First-principles data

According to r²SCAN, LiLa<sub>4</sub>AlO<sub>8</sub> (space group No. 65) has an average volume per atom of 12.9 Å3/atom.
At the r²SCAN level, Tl<sub>2</sub>Cu<sub>2</sub>ZrS<sub>4</sub> (space group No. 12) shows an average volume per atom of 21.2 Å3/atom.
At the r²SCAN+U+rVV10 level, Tl<sub>2</sub>CuBrCl<sub>3</sub> (space group No. 65) shows an average volume per atom of 25.5 Å3/atom.
At the r²SCAN level, Li2Mg2PdAuGa2 (space group P-4m2) shows an average volume per atom of 15.5 Å3/atom.